monoclinic Cd₃GaIn₂Sr₂Zn₂ in C2, #5 / GGA-PBEsol / ΔEf: -0.30 eV per atom
tetragonal ordered Hf₀.₂₅Ti₀.₇₅Sn₂ in P422, #89 / r2SCAN+D3(BJ)-ATM (remark: doubtful: the cell and its end members may not have kept one structure) / alloy formation enthalpy from the I4/mcm parent compounds HfSn₂ and TiSn₂: 4.551 meV/atom
cubic AgPd₃ in Pm3̄m, #221, -0.75% biaxial strain parallel to (001) / PBEsol+DMFT / largest screened d-shell local moment in the paramagnetic phase: 0.095 μB / largest equal-time local magnetic moment of any d shell: 0.684 μB / m*/m_band: 1.191
tetragonal Ca₂CdNSn in P4/mmm, #123 / MACE-MPA-0 (machine-learned potential) / cell volume per atom: 22.2 Å³ per atom
MgAl2O4 in Imma / HSE06+BSE / refractive index n at 589 nm with electron-hole interaction: 1.754; vs experiment: MgAl2O4 (spinel, Fd-3m): refractive index 1.718 (at 589 nm, red gem spinel)
A15 Cr₃Pt, at 4.5 GPa / r²SCAN (remark: without LO-TO splitting) / highest phonon wavenumber at q = 0 (without LO–TO splitting): 264 1/cm
anti-CdCl2-type CY₂ / r2SCAN+SOC / ΔEf: -0.47 eV per atom
hexagonal AlCu₃Ni₂ in P6/mmm, #191 / HSE12s / bulk modulus B0: 132 GPa